1. tetragonal Ag4 Sc1 [I4/m, No. 87]: GGA-PBEsol density of states within about 0.2 eV of the Fermi energy 0.346 states/eV per atom
2. tetragonal scheelite BiVO4 [I41/a], Ir substituting for V, 1 in 4: GGA-PBEsol (remark: doubtful: the moment doesn't fit the electron count, so bands are partly filled on this k-mesh) theoretical maximum gap around the Fermi energy 0.413 eV, theoretical energy gap between occupied and unoccupied states 0.000 eV
3. BaTiBi3 [P63/mmc], (10-10) surface, 19.5 Å film: r2SCAN+rVV10 vacuum work function 3.73 eV
4. tetragonal Mg1 Sc2 Zn1 [P4/mmm, No. 123]: r²SCAN formation energy per atom -0.23 eV/atom
5. orthorhombic Ge1 Nb1 Ta1 [Pnma, No. 62], (001) surface plane, 16.9 Å thick film: GGA-PBEsol vacuum work function 4.41 eV
6. tetragonal Co2 Fe3 Ni2 Pt7 [P4/mmm, No. 123]: GGA-PBEsol compression modulus 245 GPa
7. BeGeN2 [Pna21], (010) surface, 11.8 Å film: r²SCAN γ_surf 2.13 J m⁻²
8. tetragonal Al3 Pt2 Rh1 [P4/mmm, No. 123], (110) surface plane, 8.2 Å thick film: r2SCAN+SOC vacuum work function 4.97 eV